Simulation summary

When YScSe2O6F2 (space group Pm) (+1.6% biaxial strain in the (010) plane) is calculated with PBEsol (remark: doubtful), the conduction-band effective mass is 2.40 m0.
We ran PBEsol+U on LiNiO6I (space group P312) (remark: without LO-TO splitting) and found that its top zone-centre optical mode is 692 cm⁻¹.
We ran LAK on In5N2P2Sb (space group R3m, no. 160) and found that its calculated band gap is 0.00 eV.
When Sr3Au6Zn3AlGa2 (space group F222) (-1% biaxial strain in the (010) plane) is calculated with r2SCAN, the d_max from Zn to its first coordination shell is 2.613 Å.
We ran r2SCAN+rVV10 on MnSnS4 (space group P2/m, no. 10) (AFM stacking of FM (100) layers) and found that its net magnetic moment μ is 0.00 Bohr magnetons per atom.
When YRu (space group P63/mmc, no. 194) is calculated with r2SCAN, the ρ is 6.862 g/cm^3, the mean NN distance is 2.681 Å, the lattice constant a is 4.711 Å, the length of lattice vector c is 4.783 Å and the minimum Ru–neighbor distance d_min is 2.391 Å.
When PuCl3 (space group P63/m, no. 176) is calculated with r2SCAN (remark: doubtful), the average DOS within approximately ±0.2 eV of the Fermi level is 1.193 states/eV per atom and the near-EF spin polarization is 100 %.
When FeCo4Sn5 (space group P4/mmm, no. 123) (using the FeCo4Ga5 cell parameters) is calculated with r2SCAN, the average DOS within approximately ±0.2 eV of the Fermi level is 0.715 states/eV per atom.